Calculated properties

AlNi in #221, Be_{Ni} / optB86b-vdW on r²SCAN geometries (remark: not checked against measurements) / dissolution energy of Be with elemental bulk Be and Ni as reference states 1.40 eV
AlOs in #221, Co_{Os} / PBEsol on r²SCAN geometries (remark: not checked against measurements) / dissolution energy of Co with elemental bulk Co and Os as reference states -0.31 eV
Al₂Au in #225, La_{Au} / PBEsol on r²SCAN geometries (remark: not checked against measurements) / dissolution energy of La with elemental bulk La and Au as reference states 3.56 eV
VSi₂ in #180, carbon trapped by the vanadium vacancy, C next to 4 Si and 1 V, including the vacancy's formation, C taken from CH4 with release of H2, removed V referred to the pure element / RPBE on rescaled r²SCAN geometries (remark: not checked against measurements) / solution energy without ZPE correction 6.36 eV / solution energy including r2SCAN zero-point energy 5.82 eV
isolated Ir atom dissolved in a-SiOₓ of composition x = 1.75, charge 0, mean over cells' lowest sites / r2SCAN (remark: not checked against measurements; the glass is a bond-switching model) / formation energy in the Ir-rich limit (bulk Ir reference) 2.87 eV / solution energy relative to a free Ir atom -4.23 eV
NbB2 in P6/mmm, Ir on B's site / optB86b-vdW on r²SCAN geometries (remark: not checked against measurements) / dissolution energy of Ir with elemental bulk Ir and B as reference states 2.29 eV
Rh_i in amorphous GeSe₂, charge +3, Fermi level at mid-gap, mean over cells' lowest sites / PBEsol on r²SCAN geometries (remark: not checked against measurements; a learned potential made the glass; the guest binds to a flaw of the glass in some cells; the glass settled further in some cells; charge or spin leaves the guest in some cells) / formation energy in the Rh-rich limit (bulk Rh reference) 1.72 eV / solution energy relative to a free Rh atom -4.95 eV
WN in Pm-3m, Na on W's site / optB86b-vdW on r²SCAN geometries (remark: not checked against measurements) / dissolution energy of Na with elemental bulk Na and W as reference states 3.58 eV
CoSi₂ in #225, Y_{Si} / r2SCAN (remark: not checked against measurements) / dissolution energy of Y with elemental bulk Y and Si as reference states 2.24 eV
TiSi₂ in #63, Au_{Ti} / RPBE on r²SCAN geometries (remark: not checked against measurements) / dissolution energy of Au with elemental bulk Au and Ti as reference states 4.14 eV
LaAlO₃ (amorphous), one H2O molecule, at one cell's lowest site, centred 2.27 Å from the nearest atom of the undisturbed glass, closest contact H to O 1.53 Å / r²SCAN+rVV10 (remark: not checked against measurements; a learned potential made the glass; for the intact gas, which may also react with the glass) / solution energy E_sol (gas-phase reference, negative = bound) -1.06 eV / zero-point correction to the dissolution energy 0.11 eV
Rh_i in amorphous MgSiO₃, charge +3, Fermi level at mid-gap, mean over cells' lowest sites / PBEsol on r²SCAN geometries (remark: not checked against measurements; a learned potential made the glass) / formation energy in the Rh-rich limit (bulk Rh reference) 4.97 eV / solution energy relative to a free Rh atom -1.70 eV
Y₂Si₂O₇ (amorphous), one N2 molecule, at one cell's lowest site, centred 2.34 Å from the nearest atom of the undisturbed glass, closest contact N to O 2.45 Å / rev-vdW-DF2 on r²SCAN+rVV10 geometries (remark: not checked against measurements; a learned potential made the glass) / solution energy E_sol (gas-phase reference, negative = bound) 0.61 eV
RuSi in Pm-3m, V on Ru's site / optB86b-vdW on r²SCAN geometries (remark: not checked against measurements; the lone guest isn't fully relaxed) / dissolution energy of V with elemental bulk V and Ru as reference states 0.93 eV
VN in #187, Cr_{V}, rich limits set by the pure elements or spontaneous vacancies, ignoring other compounds / r2SCAN (remark: not checked against measurements) / solution energy of Cr under V-rich conditions, relative to bulk Cr 1.38 eV / solution energy of Cr under N-rich conditions, relative to bulk Cr -1.33 eV
MoP in #187, Si_{P}, rich limits set by the pure elements or spontaneous vacancies, ignoring other compounds / RPBE on r²SCAN geometries (remark: not checked against measurements) / solution energy of Si under Mo-rich conditions, relative to bulk Si -0.63 eV / solution energy of Si under P-rich conditions, relative to bulk Si 0.63 eV
Ni_i in amorphous GeS₂, charge 0, mean over cells' lowest sites / PBEsol on r²SCAN geometries (remark: not checked against measurements; a learned potential made the glass; the guest binds to a flaw of the glass in some cells; the glass settled further in some cells) / formation energy in the Ni-rich limit (bulk Ni reference) -0.12 eV / solution energy relative to a free Ni atom -5.58 eV
an extra W atom in amorphous LaAlO3, charge +1, Fermi level at mid-gap, mean over cells' lowest sites / PBEsol on r²SCAN geometries (remark: not checked against measurements; a learned potential made the glass) / formation energy in the W-rich limit (bulk W reference) 3.85 eV / solution energy relative to a free W atom -5.29 eV
W in Pm-3n, Os on W's site, the lowest of the inequivalent sites / RPBE on r²SCAN geometries (remark: not checked against measurements) / Os defect formation energy (reference: elemental bulk Os) -0.19 eV
ZrSi₂ in #63, K_{Zr} / PBEsol on r²SCAN geometries (remark: not checked against measurements) / dissolution energy of K with elemental bulk K and Zr as reference states 5.07 eV
ZrB2 in P6/mmm, interstitial Ir / RPBE on r²SCAN geometries (remark: not checked against measurements; may not be converged with the cell's size; it pushes an atom of B off its site) / Ir defect formation energy (reference: elemental bulk Ir) 7.45 eV
HfN in Fm-3m, interstitial Sn / optB86b-vdW on r²SCAN geometries (remark: not checked against measurements; it pushes an atom of N off its site) / Sn defect formation energy (reference: elemental bulk Sn) 12.97 eV
TiC in #225, In_{Ti} / RPBE on r²SCAN geometries (remark: not checked against measurements) / dissolution energy of In with elemental bulk In and Ti as reference states 6.88 eV
isolated Co atom dissolved in sp²-bonded a-BN, charge -1, Fermi level at mid-gap, mean over cells' lowest sites / DD-PBE0 on r²SCAN geometries (remark: not checked against measurements; the glass is a bond-switching model; the guest binds to a flaw of the glass in some cells; the glass settled further in some cells) / solution energy relative to a free Co atom -2.78 eV